Calculated properties

[r2SCAN] Co₂BeSi [No. 225]: Wulff-averaged surface energy = 2.52 J m-2, flatness of the Wulff polyhedron = 1, elongation of the Wulff polyhedron = 1, particle sphericity from the Wulff construction = 0.93, formation energy at a particle size of 5 nm = -0.305 eV atom⁻¹
[r2SCAN+U] CuPtO₃ [No. 2]: incompressibility = 171 GPa
[r2SCAN] MgTaIrZn [No. 216]: volume per atom = 15.5 Å³/atom
[r2SCAN] FeAl₂Te₄ [No. 82]: computed energy band gap = 0.68 eV
[a learned potential, in random cells that it relaxed and DFT didn't] BaSmPt4 [F-43m], pair: Ba Sm: E_ord (MLIP energies, cells relaxed with the MLIP and not DFT) = -39 meV/atom
[r2SCAN] Cu₅Al [No. 189]: ΔEf = -0.14 eV atom⁻¹
[r2SCAN] Zn₄Be₃Ge₃O₁₂S [No. 218]: modulus of rigidity = 51 GPa, Young's modulus of elasticity = 136 GPa
[r2SCAN] full-Heusler ScPd₂Sn: energy relative to competing phases = -36 meV/atom, D(EF) = 0.42 per eV per atom
[r2SCAN] SnNb₂O₆ [No. 143]: ρ = 5.25 g/cm3, energy relative to competing phases = 86 meV/atom, cohesive energy = 6.19 eV atom⁻¹
[r2SCAN] ZrAs2 [I4/mcm], (312) surface: surface energy per unit area = 1.20 J m-2
[r2SCAN] Sc₂O₃(0001) [No. 166]: surface energy per unit area = 0.03 J m-2
[r2SCAN] InAlO3 [P63/mmc]: ρ = 5.81 g/cm3, energy relative to competing phases = 33 meV/atom, cohesive energy = 5.44 eV atom⁻¹